First-principles data

Compound & Symmetry & Functional & Result \\
\hline
NiCrO$_4$ & Cmcm & r2SCAN+U & O a-axis RMS displacement at 298 K 0.086 angstrom; rms displacement u$_{rms}$ of O along [010] at T = 298 K 0.088 angstrom; rms displacement of O along c at 298 K 0.089 angstrom \\
Ba$_5$Bi$_2$O$_{10}$ & Cc & DFT (r2SCAN) & O a-axis RMS displacement at 298 K 0.136 angstrom; rms displacement u$_{rms}$ of O along [010] at T = 298 K 0.128 angstrom; rms displacement of O along c at 298 K 0.119 angstrom \\
Ba$_3$SrNb$_2$O$_9$ & P6$_3$/m & DFT (r2SCAN) & rms displacement of Ba along c at 298 K 0.134 angstrom; r.m.s. amplitude of thermal vibration of Ba transverse to the c-axis at T = 298 K 0.101 angstrom; rms displacement of Sr along c at 298 K 0.075 angstrom; r.m.s. amplitude of thermal vibration of Sr transverse to the c-axis at T = 298 K 0.087 angstrom; rms displacement of Nb along c at 298 K 0.090 angstrom; r.m.s. amplitude of thermal vibration of Nb transverse to the c-axis at T = 298 K 0.082 angstrom \\
CsAgPSe$_3$ & P2$_1$/c & r2SCAN+rVV10 & P a-axis RMS displacement at 298 K 0.130 angstrom; rms displacement u$_{rms}$ of P along [010] at T = 298 K 0.126 angstrom; rms displacement of P along c at 298 K 0.127 angstrom; Se a-axis RMS displacement at 298 K 0.154 angstrom; rms displacement u$_{rms}$ of Se along [010] at T = 298 K 0.155 angstrom; rms displacement of Se along c at 298 K 0.152 angstrom \\
KBiSe2 & R-3m & r2SCAN+rVV10 & rms displacement of K along c at 298 K 0.127 angstrom; r.m.s. amplitude of thermal vibration of K transverse to the c-axis at T = 298 K 0.137 angstrom; rms displacement of Bi along c at 298 K 0.120 angstrom; r.m.s. amplitude of thermal vibration of Bi transverse to the c-axis at T = 298 K 0.110 angstrom; rms displacement of Se along c at 298 K 0.107 angstrom; r.m.s. amplitude of thermal vibration of Se transverse to the c-axis at T = 298 K 0.110 angstrom \\
Li$_8$PuO$_6$ & R$\bar{3}$ & DFT (r2SCAN) & rms displacement of Li along c at 298 K 0.120 angstrom; r.m.s. amplitude of thermal vibration of Li transverse to the c-axis at T = 298 K 0.110 angstrom; rms displacement of Pu along c at 298 K 0.060 angstrom; r.m.s. amplitude of thermal vibration of Pu transverse to the c-axis at T = 298 K 0.063 angstrom; rms displacement of O along c at 298 K 0.088 angstrom; r.m.s. amplitude of thermal vibration of O transverse to the c-axis at T = 298 K 0.086 angstrom \\
Tl$_2$SrO$_4$ & Pnma & DFT (r2SCAN) & O a-axis RMS displacement at 298 K 0.099 angstrom; rms displacement u$_{rms}$ of O along [010] at T = 298 K 0.091 angstrom; rms displacement of O along c at 298 K 0.091 angstrom \\
CuAlGeSe$_4$ & I$\bar{4}$ & DFT (r2SCAN) & rms displacement of Se along c at 298 K 0.101 angstrom; r.m.s. amplitude of thermal vibration of Se transverse to the c-axis at T = 298 K 0.101 angstrom \\
BaB$_2$Se$_4$ & Cc & r2SCAN+rVV10 & Se a-axis RMS displacement at 298 K 0.122 angstrom; rms displacement u$_{rms}$ of Se along [010] at T = 298 K 0.130 angstrom; rms displacement of Se along c at 298 K 0.111 angstrom \\
YIn$_2$AlS$_6$ & C2/c & r2SCAN+rVV10 & Al a-axis RMS displacement at 298 K 0.106 angstrom; rms displacement u$_{rms}$ of Al along [010] at T = 298 K 0.104 angstrom; rms displacement of Al along c at 298 K 0.102 angstrom; S a-axis RMS displacement at 298 K 0.115 angstrom; rms displacement u$_{rms}$ of S along [010] at T = 298 K 0.113 angstrom; rms displacement of S along c at 298 K 0.117 angstrom \\
hexagonal Y(OH)$_3$ & P6$_3$/m & DFT (r2SCAN) & rms displacement of Y along c at 298 K 0.065 angstrom; r.m.s. amplitude of thermal vibration of Y transverse to the c-axis at T = 298 K 0.082 angstrom; rms displacement of O along c at 298 K 0.098 angstrom; r.m.s. amplitude of thermal vibration of O transverse to the c-axis at T = 298 K 0.094 angstrom; rms displacement of H along c at 298 K 0.233 angstrom; r.m.s. amplitude of thermal vibration of H transverse to the c-axis at T = 298 K 0.156 angstrom \\
CsAl(NH$_2$)$_4$ & P4/n & r2SCAN+rVV10 & rms displacement of H along c at 298 K 0.195 angstrom; r.m.s. amplitude of thermal vibration of H transverse to the c-axis at T = 298 K 0.210 angstrom \\